{"formula": "elementary step CH₃OH* → CH₃* + OH* over Ru(0001) at a PhEt precoverage of 1.3 per nm²", "case": "1.59 nm² cell, PhEt: ethylbenzene", "xc": "r2SCAN+rVV10//rev-vdW-DF2", "remark": "the same calculation in rev-vdW-DF2 missed its lab check on clean surfaces' barriers; only an estimate, as no saddle converged; the clean surface's cell may differ in width", "energy of the transition state less that on the clean surface, both relative to the gas [eV]": -0.61}
{"formula": "splitting of Rh(CH₂CHCH₂)(CO)₂* into Rh(CH₂CHCH₂)(CO)* and CO* on the (211) face of rhodium with preadsorbed hydrogen at 11.2 × 10¹⁴ cm⁻²", "case": "surface cell area 1.07 nm²", "xc": "optB88-vdW//rev-vdW-DF2", "remark": "the same calculation in rev-vdW-DF2 missed its lab check on clean surfaces' barriers; it binds differently on the clean surface", "energy of the transition state less that on the clean surface, both relative to the gas [eV]": 1.20}
{"formula": "the reaction AlH3(N(CH3)3)* → AlH3* + N(CH3)3* on Mo(110) precovered with 5.3 Br per nm²", "case": "1.12 nm² cell", "xc": "r2SCAN+rVV10//rev-vdW-DF2", "remark": "the same calculation in rev-vdW-DF2 missed its lab check on clean surfaces' barriers; the layer rearranges into a higher form than its reference, and a lower one may exist; the clean surface was searched harder than the layer; only an estimate, as no saddle converged", "energy of the transition state less that on the clean surface, both relative to the gas [eV]": 1.15}